Simulation summary

## rhombohedral Mg3GeTe4 [No. 166]
r2SCAN+rVV10 results
theoretical density: 5.19 g cm⁻³
decomposition energy ΔEd (compound minus competing phases): 51 meV atom⁻¹
cohesive energy per atom: 3.18 eV per atom

## cubic Ga4Si3P4N12 [No. 218]
DFT-r2SCAN results
volume: 12.1 Å³/atom

## cubic Hf3N4 [No. 220]
strained cells' stresses (r2SCAN) results
P-wave modulus (AMSET input): 372 GPa

## stannite ZnAg2SiSe4(001)
DFT-r2SCAN results
remark: may be polar
specific surface energy: 1.02 J m-2

## rhombohedral BaPbHf2B4O12 [No. 155]
Boltzmann equation in r2SCAN results
relative coherence contribution to the lattice thermal conductivity at 300 K (BTE, r2SCAN): 20.53 %
lattice thermal conductivity anisotropy ratio κ_max/κ_min at 300 K (BTE, r2SCAN): 1.19
lowest directional κL at 300 K (r2SCAN, phonon BTE): 1.61 W m⁻¹ K⁻¹
mean relative phonon linewidth at 300 K (r2SCAN): 3.2 %
direction-averaged lattice contribution to the thermal conductivity at 300 K from Boltzmann transport theory at the r2SCAN level: 1.81 W m⁻¹ K⁻¹

## LiIn3As2Se2 [P-4m2]
r2SCAN+rVV10 results
K0: 46 GPa

## Rb4NaGaP2 [Ibam]
DFT-r2SCAN results
magnetization M: 0.00 μB per atom

## monoclinic AgC2N3 [No. 11]
DD-r2SCANH with spin-orbit coupling results
excess of the smallest direct bandgap over the fundamental bandgap at the DD-r2SCANH level: 0.45 eV